Compound	Case	Theory	Remark	Result
Ru(0001), with a quarter layer of O in hcp hollows (2×2)	F atom (in FN; bonded to N) of reacted NF3 (split into FN (on Ru) and 2 × F (on Ru)), coverage 0.99 per nm²	PBEsol ΔSCF on r2SCAN+rVV10 geometries	not checked against measurements; other products may be lower	core-level F 1s binding-energy shift (relative to F bonded to N in gaseous NF3, after adding the adsorbate-free surface's work function) -5.20 eV
amorphous SiO2 surface with OH at an areal density of 4.1 nm⁻²	F atom (in a molecule with no bond to the surface; bonded to H; accepting an H bond from O, donating an H bond to O) of intact adsorbed HF, coverage 0.69 × 10¹⁴ cm⁻²	r2SCAN ΔSCF on r2SCAN+rVV10 geometries	not checked against measurements; one small patch, and a learned potential made the glass; the surface is metastable, as it has a lower form	core-level F 1s binding-energy shift (relative to F bonded to H in gaseous HF) -1.66 eV; initial-state part of the F 1s shift (relative to F bonded to H in gaseous HF) 0.13 eV; final-state (screening) part of the F 1s shift (relative to F bonded to H in gaseous HF) -1.79 eV
amorphous Al2O3 surface with OH at an areal density of 7.2 nm⁻²	F atom (in ClF; bonded to Cl) of reacted ClF3 (split into ClFO (with O from the slab, with no bond to the surface) and 2 × F (on Al)), coverage 0.90 × 10¹⁴ cm⁻²	HSE06 ΔSCF on r2SCAN+rVV10 geometries	not checked against measurements; one small patch, and a learned potential made the glass; the surface is metastable, as it has a lower form; other products may be lower; less sure, as electrons probably drifted into a level that the hole pulls down	core-level F 1s binding-energy shift (relative to F bonded to Cl in gaseous ClF3, the mean over its unlike such atoms) -2.26 eV
baddeleyite-type HfO2	(F(O)–V(O)) defect complex, charge -1, on the O site with 4 Hf at 2.14 to 2.25 Å and the O site with 3 Hf at 2.04 to 2.14 Å, atom: F with 3 Hf at 2.11 to 2.25 Å and 4 O at 2.52 to 2.73 Å, part of the defect	r2SCAN ΔSCF	such values missed their lab check, which had only other elements	core-level F 1s binding-energy shift (relative to F on O's site at charge +1) -0.77 eV; initial-state part of the F 1s shift (relative to F on O's site at charge +1) -0.62 eV; final-state (screening) part of the F 1s shift (relative to F on O's site at charge +1) -0.15 eV